Task: estimate the r²SCAN result for Mn5GeB2 (space group I4/mcm).
Answer: K0 126 GPa

Task: estimate the r²SCAN result for Mg3Nb6O11 (space group P-3m1).
Answer: calculated density 5.67 g/cm^3, decomposition energy ΔEd (compound minus competing phases) -17 meV/atom and cohesive energy (E_coh) 6.42 eV per atom

Measurements on GdMnO3 (Pnma) find a bulk modulus of 190 GPa (orthorhombic distorted perovskite, powder, 298 K, Birch-Murnaghan fit, synchrotron high-pressure XRD).
Task: estimate the r²SCAN+U result for orthorhombic GdMnO3.
Answer: K0 165 GPa

Q: What does r²SCAN give for a (112)-oriented Y2Ru5Ga9 surface (space group I4/mmm)?
A: The surface energy per unit area is 1.59 J/m².